First-principles data

- C on As's site with added H near the interface of Al2O3 on As-terminated In0.5Ga0.5As(001), depth 3.8 Å in the In0.5Ga0.5As, upper As-terminated (001) face against Al2O3, interface 1: TASK (remark: one site in one model; one charge is only metastable; the same calculation in HSE06 missed its lab check) energy of the 0/-1 transition level relative to the valence-band edge of In0.5Ga0.5As 1.07 eV, energy of the 0/-2 transition level relative to the valence-band edge of In0.5Ga0.5As 0.94 eV
- V_As near the In0.5Al0.5As/In0.5Ga0.5As(001) interface, with the In0.5Al0.5As pseudomorphic, z = 2.2 Å into In0.5Al0.5As, with z = 0 at interface 1, site surrounded by 2 Al and 2 In nearest neighbours: TASK (remark: one site in one model; one charge is only metastable; the same calculation in HSE06 missed its lab check) energy of the +3/+2 transition level relative to the valence-band edge of In0.5Ga0.5As -0.29 eV, energy of the +3/+1 transition level relative to the valence-band edge of In0.5Ga0.5As -0.55 eV, energy of the +2/+1 transition level relative to the valence-band edge of In0.5Ga0.5As -0.81 eV
- a P vacancy with added F near the interface of pseudomorphic In0.5Ga0.5As on InP(001), 2.3 Å into the InP from interface 1: TASK (remark: one site in one model; a metastable level in HSE06; the same calculation in HSE06 missed its lab check) energy of the +2/+1 transition level relative to the valence-band edge of In0.5Ga0.5As 0.48 eV